[HSE06 on r2SCAN geometries] amorphous In-Ga-Zn oxide (In:Ga:Zn = 1:2:1), O atom (bonded to 2 In and 1 Ga; 3.37 Å from the defect) at an O vacancy (charge +2; the missing O was bonded to 1 In and 2 Ga; nearest metals In at 1.8 Å, Ga at 1.9 Å, Ga at 2.2 Å, Ga at 3.5 Å and Zn at 3.7 Å) (remark: such values missed their lab check; a learned potential made the glass; includes a lasting rearrangement of the glass): ¹⁷O C_Q = 5.19 MHz
[r2SCAN meta-GGA] non-crystalline InGaZnO4, O atom (bonded to 2 In and 1 Zn; 2.95 Å from the defect) at an O vacancy holding one H (charge +1; as H on metal; the missing O was bonded to 1 In, 1 Ga and 2 Zn; nearest metals Ga at 2.0 Å, Zn at 2.2 Å, Zn at 2.4 Å, In at 3.0 Å and Ga at 3.1 Å) (remark: such values missed their lab check; a learned potential made the glass): ¹⁷O C_Q = 5.25 MHz, asymmetry ηQ of the quadrupole coupling tensor = 0.86
[r2SCAN with semicore states] a-InGaZnO (In:Ga:Zn = 1:1:2), O atom (bonded to 1 In and 2 Zn at 1.88 to 2.08 Å), quenched sample no. 3, free of defects (remark: such values missed their lab check; a learned potential made the glass): ¹⁷O C_Q = 4.40 MHz
[LAK on r2SCAN geometries] a-InGaZnO (In:Ga:Zn = 4:2:3), O atom (bonded to 3 In and 1 Zn at 2.00 to 2.26 Å), quenched sample no. 4, free of defects (remark: such values missed their lab check; a learned potential made the glass): ¹⁷O C_Q = -3.18 MHz
[HSE06 on r2SCAN geometries] amorphous InGaO_x (In/Ga = 1/1), O atom (bonded to 3 In and 1 Ga; 3.54 Å from the defect) at interstitial H (charge -1; as H on metal; nearest metals Ga at 1.6 Å, Ga at 2.0 Å, Ga at 2.8 Å, In at 3.2 Å and In at 3.2 Å) (remark: such values missed their lab check; a learned potential made the glass; usually not the lowest form at this charge): ¹⁷O C_Q = -2.54 MHz
[LAK on r2SCAN geometries] a-InGaZnO (In:Ga:Zn = 1:3:6), O atom (bonded to 2 Ga and 2 Zn at 1.89 to 2.17 Å), quenched sample no. 2, free of defects (remark: such values missed their lab check; a learned potential made the glass): ¹⁷O C_Q = -2.32 MHz
[r2SCAN meta-GGA] amorphous InGaO_x (In/Ga = 3/1), O atom (bonded to 4 In; 3.56 Å from the defect) at an O vacancy (charge +2; the missing O was bonded to 3 In; nearest metals In at 2.3 Å, In at 2.4 Å, In at 2.5 Å, In at 2.8 Å and Ga at 3.7 Å) (remark: such values missed their lab check; a learned potential made the glass): ¹⁷O C_Q = 2.68 MHz, asymmetry ηQ of the quadrupole coupling tensor = 0.88
[HSE06 on r2SCAN geometries] a-InGaZnO (In:Ga:Zn = 3:1:2), O atom (bonded to 2 In, 1 Ga and 1 Zn; 3.12 Å from the defect) at interstitial H (charge +1; as a hydroxyl; nearest metals In at 2.6 Å, In at 2.7 Å, Ga at 2.9 Å, In at 3.0 Å and Ga at 3.1 Å) (remark: such values missed their lab check; a learned potential made the glass): ¹⁷O C_Q = 1.55 MHz
[LAK on r2SCAN geometries] amorphous In-Ga-Zn oxide (In:Ga:Zn = 5:1:6), O atom (bonded to 1 In and 3 Zn; 2.64 Å from the defect) at an O vacancy holding two H (charge 0; as two H on metals; the missing O was bonded to 1 In and 3 Zn; nearest metals Zn at 1.9 Å, Zn at 1.9 Å, In at 2.1 Å, Zn at 2.2 Å and In at 3.6 Å) (remark: such values missed their lab check; a learned potential made the glass): ¹⁷O C_Q = 4.20 MHz
[LAK on r2SCAN geometries] a-InGaZnO (In:Ga:Zn = 1:4:1), O atom (bonded to 1 In, 2 Ga and 1 Zn; 3.27 Å from the defect) at an O vacancy (charge +2; the missing O was bonded to 1 In and 2 Ga; nearest metals Ga at 1.7 Å, Ga at 2.1 Å, In at 2.8 Å, Zn at 3.0 Å and Ga at 3.4 Å) (remark: such values missed their lab check; a learned potential made the glass; the sign means little, as η is near 1): ¹⁷O C_Q = -2.26 MHz
[LAK on r2SCAN geometries] a-InGaZnO (In:Ga:Zn = 2:1:1), O atom (bonded to 2 In and 2 Ga; 3.39 Å from the defect) at an O vacancy holding one H (charge +1; as H on metal; the missing O was bonded to 1 In, 1 Ga and 1 Zn; nearest metals Zn at 1.7 Å, In at 2.1 Å, Ga at 2.5 Å, Ga at 3.0 Å and Zn at 3.6 Å) (remark: such values missed their lab check; a learned potential made the glass; includes a lasting rearrangement of the glass): ¹⁷O C_Q = -2.79 MHz
[LAK on r2SCAN geometries] a-InGaZnO (In:Ga:Zn = 2:3:1), O atom (bonded to 1 In, 2 Ga and 1 Zn; 3.40 Å from the defect) at interstitial H (charge +1; as a hydroxyl; nearest metals Ga at 2.6 Å, In at 2.6 Å, Ga at 2.7 Å, In at 2.8 Å and In at 3.0 Å) (remark: such values missed their lab check; a learned potential made the glass): ¹⁷O C_Q = 3.21 MHz